{"formula": "Fr₃BrF₂", "sg": "Immm, no. 71", "xc": "r2SCAN+rVV10", "effective electron mass in the a direction [mₑ]": 0.33, "electron effective mass along b [mₑ]": 0.36, "m_e*[001] [mₑ]": 0.41}